First-principles data

When a Se_Nb center in ilmenite-type LiNbO3 (1/8 substitution) is calculated with evGW0@r2SCAN, the calculated largest Eg near the Fermi energy is 2.561 eV and the calculated gap between the highest occupied and lowest unoccupied levels is 2.206 eV. Measurements on undoped LiNbO3 (ferroelectric, R3c) find an optical gap of 3.78 eV (direct, optical absorption).
We ran HSE on a neutral V_O center (next to 1 La and 3 Y) in LaYCN2O2 (P3m1) (pure-element reservoirs, 28-atom supercell) (remark: doubtful: it includes the strain energy of another functional's geometry) and found that its defect formation enthalpy ΔHf is 6.71 eV.
When vanadium at the Ta position in Ta2MoMn (P4/mmm) (1/16 substitution) is calculated with SevenNet-l3i5 (machine-learned potential), the substitution energy is 0.31 eV.
We ran r²SCAN on V3PtS7Te (R3m) and found that its density of states within about 0.4 eV of the Fermi energy is 0.458 states/eV per atom, its spin polarization P close to the Fermi level is 51.79 % and its maximum local spin moment is 1.330 μB.